reaction Ir(MeCp)(chd)* → Ir(chd)* + (MeCp)* on Ir(111) precovered with 5.6 NH per nm², 1.61 nm² cell, chd: 1,3-cyclohexadiene | rev-vdW-DF2 (remark: this method missed its lab check on clean surfaces' barriers; the layer has a lower arrangement that the search missed; the search may have missed a lower arrangement of the layer; the clean surface's value is doubtful; DFT didn't follow the whole path; it binds differently on the clean surface) | coverage-induced shift of the transition-state energy from its clean-surface value, both relative to the gas phase 1.80 eV
splitting of CHOH* into CH* and OH* on the scandium/silicon-terminated (010) face of ScSi (c the shortest axis, b the longest) | RPBE//rev-vdW-DF2 | forward barrier E_a,fwd, referenced to the adsorbed reactant 0.10 eV
CH3CH(CH3)OH* → CH3C(CH3)OH* + H* on Mo(110) precovered with 1.8 CH2CHCHCH2/nm², supercell area of 1.12 nm² | rev-vdW-DF2 (remark: this method missed its lab check on clean surfaces' barriers; the layer has a lower arrangement that the search missed; any barrier to entering the layer is left out) | E_TS relative to the gas-phase reactant 0.14 eV
β-gallia (#12), vacancy–Mg defect pair (V_Ga–Mg_Ga), first Ga site 4-coordinate by O, mean 1.84 Å, second Ga site 6-coordinate by O, mean 2.00 Å, spin-only moments 2 μB (charge -2) and 1 μB (charge -3), charge -2 in a higher-lying local minimum | DD-r2SCAN (remark: the pair isn't bound at some charges; an unsure charge correction; its two charges lie on unlike sites; such values missed their lab check) | emission FWHM at 0 K for electron capture in charge state -2 0.65 eV
Pca2₁ HfO2 with 6.25% Mg on cation sites, compensated by vacancies on 3.12% of O sites, (111) film biaxially strained by +2%, one Hf30Mg2O62 SQS, P reversal in 32 f.u., lowest path found, path unconstrained | PBEsol (remark: not checked against measurements) | polarization switching barrier 21.3 meV per formula unit
HfSiO4 (I41/amd), Si on Hf's site next to Si on Hf's site, charge +1, spin 1/2, about C1 symmetry | r2SCAN on HSE06 geometries | total spin population on the Hf atoms -0.01 electrons | total spin population on the O atoms 1.02 electrons | total spin population on the Si atoms -0.01 electrons
amorphous Ga-Zn oxide (Ga:Zn = 5:1), Ga atom (bonded to 4 O; 3.30 Å from the defect) at interstitial H (charge -1; as H on metal; nearest metals Ga at 1.6 Å, Ga at 2.3 Å, Ga at 2.8 Å, Ga at 2.9 Å and Zn at 3.0 Å) | r2SCAN (remark: not checked against measurements; a learned potential made the glass; usually not the lowest form at this charge; without the cell's charged background, about 0.2 eV higher per unit of positive charge; with the core hole its sign may differ) | initial-state chemical shift of the Ga 1s binding energy from its mean in the defect-free film 0.01 eV | initial-state ΔBE(Ga 1s) vs. the same atom without the defect -0.21 eV
CH3CH2OH* → CH3CH2O* + H* on Ru(0001) precovered with 5.9 CH3/nm², supercell area of 1.02 nm² | RPBE//rev-vdW-DF2 (remark: it binds differently on the clean surface) | coverage-induced shift of the transition-state energy from its clean-surface value, both relative to the gas phase 0.31 eV
HfO2/SiO2 on Si0.75Ge0.25(001) strained to Si, Si vacancy (charge 0; spin moment 2 μB; 7.3 Å into the Si0.75Ge0.25 from the Si0.75Ge0.25/SiO2 interface at the channel's upper face; nearest its centre are Ge at 2.0 Å, Si at 2.1 Å and Ge at 2.3 Å) in a stack | PBEsol on HSE06 geometries (remark: atoms' shifts narrowly missed their lab check; one small model of the interface; the alloy is an ordered stand-in) | defect-induced initial-state ΔE_B(Ge 2p) for one atom at a distance of 2.0 Å from the defect center 0.17 eV | defect-induced initial-state ΔE_B(Si 2p) for one atom at a distance of 2.1 Å from the defect center 0.44 eV | defect-induced initial-state ΔE_B(Ge 2p) for one atom at a distance of 2.3 Å from the defect center -0.13 eV | defect-induced initial-state ΔE_B(Si 2p) for one atom at a distance of 2.4 Å from the defect center -0.01 eV | defect-induced initial-state ΔE_B(Ge 2p) for one atom at a distance of 3.6 Å from the defect center 0.14 eV | defect-induced initial-state ΔE_B(Ge 2p) for one atom at a distance of 3.7 Å from the defect center 0.11 eV
isolated Nb atom on defective free-standing ML 1H-MoSe2 (one V_Se, upper Se sublayer) | HSE06+rVV10 on r2SCAN+rVV10 geometries (remark: the same calculation in r2SCAN+rVV10 missed its lab check) | depth of the deepest binding site below the free-atom energy (positive if bound) 5.82 eV | energy relative to an adatom on the pristine sheet at its deepest site -3.55 eV
SiHCl3 adsorbed on Co/Si-terminated CoSi(100) precovered with 1.3 iPr-amd per nm², 1.56 nm² cell, iPr-amd: N,N'-diisopropylacetamidinate | RPBE//rev-vdW-DF2 (remark: the same calculation in rev-vdW-DF2 missed its lab check on clean surfaces) | adsorption energy, with more negative values meaning stronger binding 1.02 eV
Pca2_1 Hf0.5Zr0.5O2 (101) slab in vacuum (8 cation layers), c as the polar axis, Hf layers alternating with Zr layers, each surface carrying 3 adsorbed NH3 per 37 Å² | r2SCAN on r2SCAN+rVV10 geometries (remark: not checked against measurements; includes the effect of the field from its faces' net charge; it may have no barrier to the lower form; only metastable) | surface excess energy per unit area relative to the parent crystal and gaseous NH3 at 0 K, averaged over both sides 0.611 J/m2 | total energy referenced to the bulk monoclinic (P21/c) crystal and isolated NH3 molecules at T = 0 K 230.0 meV per cation
hydrogen-passivated germanium (001) surface with 2×1 periodicity, reaction SnH4(g) + H* → SnH3* + H2(g) (exchange with a surface group; the two bonds swap partners) at a surface Sn atom next to Ge, 2.56 nm² supercell | rev-vdW-DF2//r2SCAN+rVV10 (remark: not checked against measurements) | forward reaction barrier from the adsorbed state 1.00 eV | transition state energy with respect to the isolated reactants 0.79 eV | reverse barrier height with respect to the products in their adsorbed state 1.68 eV | overall activation energy, largest rise from any state to a later one, with desorption included 1.00 eV
dipalladium silicide (Pd2Si) (#189), Zr diffusion by exchange with a vacancy, on the Pd sublattice, in a pair with one Pd vacancy | optB86b-vdW on r2SCAN geometries (remark: the same calculation in r2SCAN missed its lab check; the whole cell distorts, so it may depend on the cell's size) | activation energy for diffusion with a frozen-in vacancy concentration 1.34 eV
rhombohedral LaAlO3 (R-3c), Fe on Al's site, in its lowest form at each charge | r2SCAN (remark: not checked against measurements) | (0/1-) charge transition level above the VBM 3.15 eV
HfC (Fm-3m), Cd on Hf's site, rich limits set by the pure elements or spontaneous vacancies, ignoring other compounds | PBEsol on r2SCAN geometries (remark: not checked against measurements) | heat of solution of bulk cadmium at the Hf-rich limit 6.51 eV | heat of solution of bulk cadmium at the C-rich limit 5.30 eV
elemental phosphorus (P) (#64), (001) cleavage, A17 structure, setting a < c < b, interplanar spacing at the cut 0.76 Å | r2SCAN+rVV10 | largest local moment μ_max for a cleavage gap opened by 1.9 Å without relaxation 0.10 μB | largest local moment μ_max for a cleavage gap opened by 2.6 Å without relaxation 0.16 μB | largest local moment μ_max for a cleavage gap opened by 3.6 Å without relaxation 0.17 μB | max. atomic magnetic moment (rigid cleavage, fully separated) 0.18 μB
Pca2₁ HfO2 with 12.5% Ti on the cation sites, (111) film, 0% biaxial strain, Hf28Ti4O64 SQS cell, homogeneous polarization switching via Pbcm with O crossing the cation planes | LDA (remark: the same calculation in r2SCAN+rVV10 missed its lab check; real films switch at far lower fields) | forward intrinsic coercive field (maximum-slope estimate from the switching path) 16.7 MV/cm | backward-switching intrinsic E_c, from the steepest gradient of the energy–polarization path 17.2 MV/cm
In-Ga-Zn oxide (amorphous, 3:2:1 metal atomic ratio), Ga atom (bonded to 4 O; 3.49 Å from the defect) at an O vacancy holding one H (charge +1; as H on metal; the missing O was bonded to 3 In; nearest metals In at 2.0 Å, In at 2.5 Å, In at 3.2 Å, In at 3.3 Å and Ga at 3.5 Å) | LAK on r2SCAN geometries (remark: such values missed their lab check; a learned potential made the glass; the sign means little, as η is near 1) | ⁷¹Ga quadrupolar coupling constant C_Q 15.3 MHz
bilayer AlSe (GaSe-type, parallel) under interlayer sliding AbbA BccB → AbbA CaaC, stacking written from the bottom layer up, anion sites capitalized | LDA (remark: the same calculation in r2SCAN+rVV10 missed its lab check) | shear domain wall width (Frenkel-Kontorova model) 4.48 nm
OH/m-ZrO2(001) (clean surface), adsorbed without dissociation, 0.93/nm² | RPBE-D3//r2SCAN+rVV10 (remark: not checked against measurements; the surface is metastable, as it has a lower form; a bond of the surface opens) | E_ad (negative values indicate attraction to the surface) -2.09 eV
Na_i in amorphous Pd80Si20, largest interstitial voids as initial sites, relaxed, arithmetic mean over sites | PBEsol on r2SCAN geometries (remark: the same calculation in r2SCAN missed its lab check; a learned potential made the glass; single hops understate the barrier to diffusion) | minimum migration energy for one hop 0.96 eV
In-Ga-Zn oxide (amorphous, 4:1:1 metal atomic ratio), In atom (bonded to 6 O at 2.07 to 2.41 Å), defect-free quenched configuration #6 | r2SCAN (remark: such values missed their lab check, which had only other elements; a learned potential made the glass; the sign means little, as η is near 1) | ¹¹⁵In C_Q -256 MHz | quadrupolar asymmetry 0.92
clean TiN(100), F atom (bonded to C, and to Ti of the surface; one of 2 alike) of intact adsorbed CF2, θ = 0.86 nm⁻² | r2SCAN+rVV10 | F-C bond distance 1.45 Å | r(F_ads–Ti_surf) 2.41 Å | vertical position with respect to the top non-H surface atom prior to adsorption 2.0 Å